compound	symmetry	case	functional	average volume per atom [Å^3/atom]
scandium indium nitride (ScInN₂)	R3̄m	P = 6 GPa	SevenNet-l3i5 (machine-learned potential)	11.9